Simulation summary

Formula  Space group  System  Functional  Remark  Result  measured
MgLu2  R32, No. 155  -  PBEsol  -  volume 26 Å³ per atom  -
selenium monosulfide  P2, No. 3  -  r2SCAN+rVV10  doubtful: it includes the strain energy of another functional's geometry  energy of mixing from Se and S in the P3121 structure 35.45 meV/atom  -
SnPtSe4  P-3m1  -  r²SCAN  -  density of states within about 0.4 eV of the Fermi level 0.094 states/eV per atom  -
galena (lead monosulfide)  Fm-3m, No. 225  (110)-oriented surface, 4.2 Å thin film  HSE06@PBE  -  computed smallest direct gap 2.598 eV  bulk PbS (rocksalt, Fm-3m): smallest direct gap 0.41 eV (300 K, direct)